La2ScTiO6 in P4/mmm, tetragonal (at 6 GPa) was studied in r2SCAN, where its density of states within about 0.2 eV of the Fermi level equals 0.357 states/eV per atom and its spin polarisation near the Fermi level equals 55.56 %. ZnSe in P63/mmc, hexagonal was studied in rSCAN, where its density of states within about 0.2 eV of the Fermi level equals 0.038 states/eV per atom. Ni3S2 in R32, rhombohedral was studied in PBEsol, where its density of states within about 0.2 eV of the Fermi level equals 0.413 states/eV per atom. Within r2SCAN, RuCo3GeSi3 in R3 is found to have a density of states within about 0.2 eV of the Fermi level of 0.367 states/eV per atom, a spin polarisation near the Fermi level of -49.58 % and a largest spin moment on one atom of 0.458 μB. Cr3PtSeTe3 in P3m1, trigonal was studied in PBEsol, where its density of states within about 0.2 eV of the Fermi level equals 0.600 states/eV per atom, its spin polarisation near the Fermi level equals 42.08 % and its largest spin moment on one atom equals 3.256 μB. Within PBEsol, Ti2NbN3 in I4/mmm, tetragonal (+2.4% equibiaxial strain in (001)) is found to have a density of states within about 0.2 eV of the Fermi level of 0.450 states/eV per atom, an energy relative to the unstrained cell of 23.63 meV/atom and a mean in-plane stress, positive in tension of 15.35 GPa. VMoAs2 in P-6m2 was studied in PBEsol, where its density of states within about 0.2 eV of the Fermi level equals 1.019 states/eV per atom. LiFeP in P4/nmm, tetragonal (+3% strain along [001], no Poisson relaxation) was studied in r2SCAN, where its density of states within about 0.2 eV of the Fermi level equals 0.485 states/eV per atom and its uniaxial stress, positive in tension equals 3.051 GPa. L12 MnNi3 in Pm-3m was studied in PBEsol, where its density of states within about 0.2 eV of the Fermi level equals 1.122 states/eV per atom, its spin polarisation near the Fermi level equals 10.21 % and its largest spin moment on one atom equals 3.059 μB. Experimentally, MnNi3 (Pm-3m) has an ordered moment of 3.18 μB (for Mn, ordered alloy, average Mn moment). PtReSe2Te2 in Pm was studied in AM05, where its density of states within about 0.2 eV of the Fermi level equals 0.540 states/eV per atom. Within r2SCAN, tetragonal rutile VO2 is found to have a density of states within about 0.2 eV of the Fermi level of 0.438 states/eV per atom, a spin polarisation near the Fermi level of 100 % and a largest spin moment on one atom of 1.112 μB. Within LAK, HfWN2 in P-6m2, hexagonal ((0001) in-plane biaxial strain of +4.5%, no out-of-plane cell relaxation) is found to have a density of states within about 0.2 eV of the Fermi level of 0.239 states/eV per atom and a mean Fermi velocity of 2.618 10⁵ m/s. Within WC, hexagonal close-packed Y is found to have a density of states within about 0.2 eV of the Fermi level of 1.954 states/eV per atom and a mean Fermi velocity of 2.748 10⁵ m/s. A sheet of NbMoSe2Te2 was studied in WC, where its density of states within about 0.2 eV of the Fermi level equals 0.470 states/eV per atom. Within LDA, GeTiCSn in Pmm2 (-1% biaxial strain in the (001) plane) is found to have a density of states within about 0.2 eV of the Fermi level of 0.577 states/eV per atom. InBSb2 in P3m1, trigonal was studied in MS2, where its density of states within about 0.2 eV of the Fermi level equals 0.223 states/eV per atom and its mean Fermi velocity equals 5.178 10⁵ m/s.